Simulation summary

According to rVV10, a 2D form of ZnS2C2O6F6 (space group R-3, rhombohedral) (1-layer slab) has a cleavage energy of 0.17 J/m2.
At the r2SCAN+D3(BJ) level, Sr2SeI2 (space group C2/m, monoclinic) shows a volume of 38.9 Å³/atom.
According to mBEEF, a Sr_Zr center (8-fold site) in Zr3GeO8 (space group I-42m, tetragonal) (substitution level 1/6) has a net spin moment of the cell of 2 μB and a largest spin moment on one atom of 0.335 μB.
According to TASK, a (10-10) thin film of Y3NiIn5 (approximately 13 Å thick, indexed in the unit cell of the ordered structure) has a computed band gap of 0.00 eV.
At the r2SCAN+SOC level, Ti7WCu8 (space group Amm2, orthorhombic) shows a density of states within about 0.4 eV of the Fermi level of 0.585 states/eV per atom.
According to PBEsol+SOC, the (1 0 0) facet of Fe5Ir (space group Cmmm, orthorhombic) (4.0 Å slab) has a net magnetic moment of 2.35 μB/atom.
At the v2-sregTM level, an Ag_Cl (q = 0) center (5-fold site) in CsAgCl3 (space group I4/mmm, tetragonal) (40 atoms/cell) shows a density of states within about 0.4 eV of the Fermi level of 0.253 states/eV per atom.
According to HSE06 hybrid DFT, Co2Ni3Al2 (space group C2/m, monoclinic) has a density of states within about 0.4 eV of the Fermi level of 0.307 states/eV per atom, a spin polarisation near the Fermi level of -18.37 % and a largest spin moment on one atom of 2.032 μB.
At the MS-PBEl level, DyCu2Si2 (space group I4/mmm, tetragonal) (remark: doubtful: it includes the strain energy of another functional's geometry) shows a formation energy of -0.55 eV/atom.
At the DFT-LDA level, a 2D form of YBr3 (yttrium(III) bromide) (space group R-3, rhombohedral) (3 ML) shows an electron affinity of 3.77 eV.
According to r2SCAN meta-GGA, a Mn_Nb center (3-fold site) in hexagonal perovskite Ba5Nb4O15 (substitution level 1/4) has a lattice constant a of 5.758 Å, a lattice constant c of 11.72 Å, a mean distance from the doped site to its 3 nearest neighbours of 1.711 Å and a change in volume per atom of -2.602 %.
At the HSE06 hybrid DFT level, a Se_Te center (site 3 of 4) in Mg3Cd3S2Te4 (space group P1, triclinic) (substitution level 1/12) (remark: doubtful: it includes the strain energy of another functional's geometry) shows a substitution energy of -0.47 eV.
According to r2SCAN meta-GGA, the (1 1 0) facet of Sc4TiAs5 (space group I4/m, tetragonal) (11.9 Å slab) has a surface energy of 1.15 J/m2.
According to r2SCAN+rVV10, Nb2Co2In (space group P4/mbm, tetragonal) has a volume of 15.0 Å³/atom.
At the DFT (PBEsol) level, FeCo2Ni2 (space group P-1, triclinic) shows a net magnetic moment of 1.40 μB/atom.
According to HSE12s, a Ge_Si center in Pd5SnSi (space group P4/mmm, tetragonal) (substitution level 1/4) has a density of states within about 0.4 eV of the Fermi level of 0.171 states/eV per atom.
According to HSE06 hybrid DFT, the (010) surface of RbLiCdS2 (space group C2/m) (4.2 Å film) has a computed band gap of 3.35 eV.
At the HSE06 hybrid DFT level, the (0001) facet of La2Pd6P (space group R-3m, rhombohedral) (17.0 Å slab) shows a work function of 4.07 eV.
At the DFT (PBEsol) level, a F_O center in a sheet of NiO2 (nickel dioxide) (substitution level 1/24) shows a net spin moment of the cell of 1 μB.
At the r2SCAN meta-GGA level, Zn substituting for Mn (8-fold site) in Mn3Al4 (space group I4/mmm) (1 in 15) (remark: doubtful: the cells may be in different spin or electronic states, so their differences needn't come from the stated change) shows a substitution energy of 1.88 eV.
According to HSE06 hybrid DFT, the (001) surface of Mg2IrZn2 (space group C2/c) (9.9 Å film) has a computed band gap of 0.00 eV.
According to HSE06 hybrid DFT, the (11-20) surface of Mg2Pb3S3Se2 (space group R-3m) (8.0 Å film) has an ionization energy of 5.53 eV.
According to r2SCAN meta-GGA, ordered AlSb0.5P0.5 (space group P-4m2, tetragonal) (remark: doubtful) has a mean electronic relative permittivity of 8.927 and a long-wavelength refractive index (mean over directions) of 2.988.
According to r2SCAN meta-GGA, the (0 0 1) facet of Rb2HgGeSe4 (space group I-42m, tetragonal) (10.4 Å slab) has a mean distance to the nearest neighbour of 2.665 Å, a distance between the film's outermost nuclei of 9.938 Å and a shortest distance between two atoms of 2.329 Å.